Task: estimate the DFT (PBE) result for Ti3FeBe3Si2 (P-62m).
Answer: shear elastic modulus 100 GPa and modulus of elasticity 243 GPa

Q: What does r2SCAN meta-GGA give for CaBe2Ge2-type SrPd2Sb2?
A: The shear elastic modulus is 19 GPa and the modulus of elasticity is 52 GPa.

Q: What does r2SCAN+rVV10 give for CsBaBi (P-62m)?
A: The shear elastic modulus is 9.1 GPa and the modulus of elasticity is 23.3 GPa.

Task: estimate the r2SCAN meta-GGA result for LaOs2 (P63/mmc).
Answer: shear elastic modulus 17 GPa and modulus of elasticity 48 GPa

Q: What does r2SCAN meta-GGA give for Ba2Be3O5 (P321)?
A: The shear elastic modulus is 49.5 GPa and the modulus of elasticity is 128 GPa.

Q: What does r2SCAN meta-GGA give for KZnGe (P63/mmc)?
A: The shear elastic modulus is 15 GPa and the modulus of elasticity is 38 GPa.

Task: estimate the r2SCAN meta-GGA result for Li5PCl2 (R-3m).
Answer: shear elastic modulus 17.4 GPa and modulus of elasticity 42 GPa

Task: estimate the DFT (PBE) result for NiSiS (P213).
Answer: shear elastic modulus 84 GPa and modulus of elasticity 206 GPa

Task: estimate the r2SCAN meta-GGA result for La2FeReN5 (P4/mmm).
Answer: shear elastic modulus 107 GPa and modulus of elasticity 278 GPa

Q: What does r2SCAN meta-GGA give for HfTa3C4 (Pm-3m)?
A: The shear elastic modulus is 227.6 GPa and the modulus of elasticity is 551 GPa.

Q: What does DFT (PBE) give for Zr6CoSb2 (P-62m)?
A: The shear elastic modulus is 65.2 GPa and the modulus of elasticity is 165 GPa.

Task: estimate the r2SCAN+rVV10 result for NaNbO2 (P63/mmc).
Answer: shear elastic modulus 116 GPa and modulus of elasticity 282 GPa

Q: What does r2SCAN+rVV10 give for BaAg4TeSe2 (P4/mmm)?
A: The shear elastic modulus is 18 GPa and the modulus of elasticity is 49 GPa.

Task: estimate the r2SCAN+rVV10 result for KAuI3 (P21/c) (no spin).
Answer: shear elastic modulus 6 GPa and modulus of elasticity 17 GPa

Task: estimate the r2SCAN meta-GGA result for MgPd (P4/mmm).
Answer: shear elastic modulus 38 GPa and modulus of elasticity 102 GPa

Task: estimate the r2SCAN meta-GGA result for UCo (I213).
Answer: shear elastic modulus 71 GPa and modulus of elasticity 193 GPa

Task: estimate the r2SCAN meta-GGA result for Ba3V2O8 (R-3m).
Answer: shear elastic modulus 35 GPa and modulus of elasticity 92 GPa

Task: estimate the r2SCAN meta-GGA result for Ti6Hg2B (P-3m1).
Answer: shear elastic modulus 48 GPa and modulus of elasticity 127 GPa

Q: What does DFT (PBE) give for BaMg2Ag2 (I4/mmm)?
A: The shear elastic modulus is 13 GPa and the modulus of elasticity is 35 GPa.

Task: estimate the r2SCAN meta-GGA result for EuOs3B2 (P6/mmm).
Answer: shear elastic modulus 119 GPa and modulus of elasticity 309 GPa

Q: What does r2SCAN+rVV10 give for EuBi3O4Cl3 (I4mm)?
A: The shear elastic modulus is 32.7 GPa and the modulus of elasticity is 84 GPa.

Q: What does r2SCAN meta-GGA give for HfVC (P4/nmm)?
A: The shear elastic modulus is 139 GPa and the modulus of elasticity is 337 GPa.

Task: estimate the r2SCAN meta-GGA result for NaCoGeO4 (P2/m) (no spin).
Answer: shear elastic modulus 66 GPa and modulus of elasticity 164 GPa

Task: estimate the r2SCAN meta-GGA result for SnSiO4 (I41/amd).
Answer: shear elastic modulus 98 GPa and modulus of elasticity 256 GPa